Computed values

According to RPBE//rev-vdW-DF2, the decomposition of SiH3Cl* to SiH2Cl* + H* over silicon-terminated tetragonal MoSi2(112) with preadsorbed fluorine (14.5 atoms/nm²) (in-plane cell area 1.24 nm²) (remark: the surface itself rearranges; the layer has a lower arrangement that the search missed; the layer rearranges into a higher form than its reference, and a lower one may exist; may include a further rebuilding of the surface; the reactant is unbound in this method, so this means little) has an activation barrier from the adsorbed reactant of 1.82 eV.
According to r2SCAN+rVV10//rev-vdW-DF2, the dissociation of SiOC(CF3)(CHC(CF3)(O))* into hfac* and Si* on Ru(0001) (hfac: hexafluoroacetylacetonate) (remark: the same calculation in rev-vdW-DF2 missed its lab check) has an activation barrier from the adsorbed reactant of 0.59 eV.
According to rev-vdW-DF2, the reaction MoOCl4* → MoOCl3* + Cl* on Mo(110) precovered with 10.7 O per nm² (1.12 nm² cell) (remark: this method missed its lab check on clean surfaces' barriers; the layer rearranges into a higher form than its reference, and a lower one may exist; a pose with a barely broken bond is lower; an adsorbed state may be short-lived; it may split as it lands; the layer has a lower arrangement that the search missed; the barrier may be far too high, as the path may not begin at the reactant's lowest pose; a lower path, on which other bonds change too, may exist) has an activation barrier from the adsorbed reactant of 0.48 eV.
According to optB88-vdW//rev-vdW-DF2, the loss of one H atom from adsorbed CCHCHC(CH)CHC to the Rh(111) surface, leaving CCHCHC(C)CHC* and H* (remark: the same calculation in rev-vdW-DF2 missed its lab check) has an activation barrier from the adsorbed reactant of 0.42 eV.